Simulation summary

formula & symmetry & system & functional & remark & result \\
\hline
orthorhombic Cu2In4SbPTe4 & C222, No. 21 & - & rev-vdW-DF2 & - & E_f -0.18 eV atom⁻¹ \\
rhombohedral TeSeO6 & R-3, No. 148 & - & PBEsol & without LO-TO splitting & highest phonon wavenumber at q = 0 (without LO–TO splitting) 735 cm-1 \\
cubic Co2GaGe & Fm-3m, No. 225 & +4.5% biaxial strain in the (001) plane, other dimensions held & r2SCAN & without LO-TO splitting & highest phonon wavenumber at q = 0 (without LO–TO splitting) 190 cm-1 \\
trigonal Nb2W3Mo4 & P-3m1, No. 164 & - & HSE06 & without LO-TO splitting & highest phonon wavenumber at q = 0 (without LO–TO splitting) 261 cm-1 \\
cubic Ru3Ga & Fm-3m, No. 225 & - & r2SCAN & - & density 11.06 g/cm³; average nearest-neighbor distance ⟨dNN⟩ 2.629 angstrom; a-axis lattice constant 6.072 angstrom; ⟨dNN⟩ (Ru site, 8-fold coordination) 2.629 angstrom \\
monoclinic InGa3NAs3 & Pm, No. 6 & - & MS-PBEl & - & mean density of states in a window of roughly ±0.2 eV centred on EF 0.043 states/eV per atom \\
orthorhombic RhCu2Al4 & Cmmm, No. 65 & - & r2SCAN & without LO-TO splitting & highest phonon wavenumber at q = 0 (without LO–TO splitting) 380 cm-1 \\
tetragonal CaPdGa2Ge & I4mm, No. 107 & - & r2SCAN & - & a-axis lattice constant 4.102 angstrom; unit-cell parameter c 11.34 angstrom; density 6.238 g/cm³; average nearest-neighbor distance ⟨dNN⟩ 2.634 angstrom \\
tetragonal Ga4P2AsSb & I-42m, No. 121 & - & PET-OMAD-S (machine-learned potential) & - & elastic constant C44 50.43 GPa; Poisson's ratio (Voigt–Reuss–Hill average) 0.252; Vickers hardness (empirical model) 5.934 GPa; longitudinal acoustic velocity (polycrystalline average) 4.902 km s⁻¹; transverse elastic wave velocity in the polycrystal 2.823 km s⁻¹; θD from elastic constants 330.0 K \\
rhombohedral BaSrF2 & R-3m, No. 166 & +1.5% biaxial strain in the (0001) plane & r2SCAN & - & a-axis lattice constant 4.516 angstrom; unit-cell parameter c 19.67 angstrom; density 3.771 g/cm³; average nearest-neighbor distance ⟨dNN⟩ 2.505 angstrom; shortest center-to-vertex distance in the Ba coordination polyhedron 2.743 angstrom; longest Ba–neighbour distance in the first coordination sphere 2.743 angstrom \\
tetragonal CsMgTlF4 & I4mm, No. 107 & - & r2SCAN+D3(BJ) & - & electron effective mass m* 0.66 m_0 \\
orthorhombic InGaB2Sb4 & Amm2, No. 38 & - & r2SCAN & - & a-axis lattice constant 4.045 angstrom; lattice parameter b 8.105 angstrom; unit-cell parameter c 12.00 angstrom; density 5.853 g/cm³; average nearest-neighbor distance ⟨dNN⟩ 2.444 angstrom \\